Calculated properties

KLi₂BaNb₂As₄ [P-4m2, tetragonal] / r²SCAN / B0: 33 GPa
NaAl₂₂As₁₃Te₁₄ [F-43m, cubic], (110)-oriented surface / r²SCAN (remark: may be polar) / surface energy σ: 0.55 J m⁻²
Mo9Si [P-4m2], no spin / r²SCAN / formation energy per atom: -0.05 eV/atom
Ag2ZnRuO4 [C2/c] / r²SCAN / largest local moment: 1.14 Bohr magnetons / magnetisation μ0M: 0.00 T / E(lowest non-FM order) − E(FM): -9 meV per magnetic atom
FeP3N6 [P1] / r2SCAN+rVV10 / largest local moment: 3.58 Bohr magnetons / magnetisation μ0M: 0.00 T / E(lowest non-FM order) − E(FM): -39 meV per magnetic atom
ScTe2 [P-3m1] / r2SCAN+rVV10 / calculated energy gap: 0.00 eV
SrCuSb₂O₅ [P4/mbm, tetragonal] / r²SCAN / formation energy per atom: -1.52 eV/atom
BaLa5Ga3 [I4/mmm] / r²SCAN (remark: the magnetic order is undecided) / largest local moment: 0.10 Bohr magnetons / magnetisation μ0M: 0.02 T / spin polarization ratio at the Fermi energy (absolute value): 4 %
La₂CoTiS₅ [Cmc2₁, orthorhombic] / r2SCAN+rVV10 / net magnetic moment μ: 0.00 μ_B/atom
VH [I-4m2, tetragonal], non-spin-polarized / r²SCAN / V/N: 7.8 Å3/atom
In₃AlO₆ [R-3, rhombohedral], non-spin-polarized / r2SCAN+U / calculated energy gap: 2.37 eV
BiMnF₆ [P-1, triclinic] / r2SCAN+U+rVV10 (remark: the magnetic order is undecided) / largest local moment: 3.33 Bohr magnetons